Compound, Case, Theory, ⁶⁹Ga quadrupole coupling constant [MHz], η_EFG, net spin within the atom's Voronoi cell [electrons], Site-projected net spin of s character (PAW sphere) [electrons], PAW-sphere p spin population of the atom [electrons], d-projected spin magnetization within the atom's PAW sphere [electrons]
wurtzite gallium nitride, "interstitial nitrogen (N_i), charge +2, spin 1/2, about C1 symmetry, nucleus: Ga with 4 N at 1.87 to 2.12 Å, 2.12 Å from the atom with the most spin", DFT-HSE06, 90.4, 0.10, 0.002, -0.001, -0.001, 0.002